When ordered Ta₀.₇₅Nb₀.₂₅As (C2, no. 5) is calculated with B3LYP, the energy of mixing from TaAs and NbAs in the I41md structure is -1.657 meV/atom.